| Compound | Space group | System | Functional | Remark | net magnetization [μB per atom] | expt. |
|---|---|---|---|---|---|---|
| GaCrS2Cl2 | Pmm2, orthorhombic | using the CrGaS2Br2 cell parameters | HSEsol | - | 0.50 | - |
| Cr3Te4 | C2/m, monoclinic | ferromagnetically ordered | r2SCAN meta-GGA | - | 1.43 | Cr3Te4 (monoclinic, C2/m): saturation moment per atom 0.986 μB |
| GaMn3 | Pm-3n, cubic | - | DFT (PBEsol) | - | 0.22 | GaMn3 (tetragonal D0_22, I4/mmm): saturation moment per atom 0.25 μB (approximate value) |
| FeCoB | Fmmm | - | DFT (PBE) | - | 1.00 | - |
| cubic MoNiSr2O6 | - | (001) biaxial strain, ε = -2% | DFT (PBEsol) | - | 0.20 | - |
| Co6FeMn | P4/mmm, tetragonal | (100) biaxial strain, ε = -1.2% | DFT (PBEsol) | doubtful | 0.67 | - |
| MnFe2Pt4Ni5 | Pmmm | - | LAK | - | 1.36 | - |
| rhombohedral NdOF | - | - | DFT (PBEsol) | - | 1.00 | - |